Calculated properties

1. BaYMnS4 (P-1): r²SCAN (remark: Some of its fitted couplings may be false, so none of these values can be relied on) T_ord (mean field) 145 K, Weiss temperature -72 K